Compound & System & Theory & Remark & Bader charge on the reacting O atom in the transition state [e] & Bader charge on the reacting H atom in the transition state [e] & Bader charge on the reacting Hf atom in the transition state [e] & Bader charge on the reacting N atom in the transition state [e] \\
\hline
amorphous SiO2 with 4.1 OH per nm² & reaction O-H* + Hf(NEtMe)4 → O-Hf(NEtMe)3* + HNEtMe (Hf(NEtMe)4 = tetrakis(ethylmethylamido)hafnium) at a full inhibitor layer of butylphosphonic acid (bound by BuPO3H2 + OH* → PC4H10O3* + H2O; 3.4 per nm²), less one molecule per cell,, 1.45 nm² cell & r²SCAN+rVV10 & an unconfirmed saddle; one patch of a glass that a learned potential made; the slab has a lower form & -1.60 & 0.47 & 2.51 & -1.17 \\